Computed values

Crystal & Space group & Theory & E_vac − E_VBM [eV] \\
\hline
Na3SbO (1 1 0) surface & Cmc21, orthorhombic & r²SCAN+rVV10 & 2.80 \\